Simulation summary

According to DFT (r2SCAN), Si₅CSn₄ (R3m) (at 3 GPa) has a volume of 22.6 Å³/atom.
At the AM05 level, AlTaNi₂ (P4/mmm) shows an energy of formation of -0.45 eV/atom.
According to B1WC, SrFeBi2O6 (R3) (+2% uniaxial strain along [0001]) has a net moment of 0.40 μB/atom.
According to DFT (PBEsol), ZrTaCSn (P3m1) (P3m1 order with 33% unlike pairs) has an energy of formation of -0.67 eV/atom.
According to hybrid DFT (HSE06), Zn2PN3 (Cmc21) (+1.2% uniaxial strain along [100]) has a longest distance from P to its first shell of neighbours of 1.712 Å and a mean transverse strain of -0.301 %.
At the DFT (r2SCAN) level, ordered Ba₀.₅Sr₀.₅In₂O₄ (P-31m) shows a volume of 17.7 Å³/atom.
At the DFT (r2SCAN) level, GaAl₂P₃ (Cc) shows a volume of 20.4 Å³/atom.
At the r²SCAN+rVV10 level, Al₂Cu₃ (R-3m) shows a volume of 13.0 Å³/atom.
At the hybrid DFT (HSE06) level, Rb₄HfS₄ (I-42m) (at 2 GPa) shows a volume of 36.9 Å³/atom.
According to r²SCAN+rVV10, CSe₂ (carbon diselenide) (Cmce) (at 1.5 GPa) has a lattice constant a of 6.169 Å, a lattice constant b of 5.542 Å, a lattice constant c of 8.744 Å, a density of 3.776 g/cm³, a mean distance to the nearest neighbour of 1.693 Å and a shortest distance from C to its first shell of neighbours of 1.693 Å.
At the DD-PBE0 level, ordered Cd₀.₇₅Hg₀.₂₅S (Amm2) (+0.75% biaxial strain in the (010) plane) shows a theoretical band gap of 1.60 eV.
At the MS-PBEl level, VCo₅Ga₆ (Immm) shows a net moment of 0.34 μB/atom.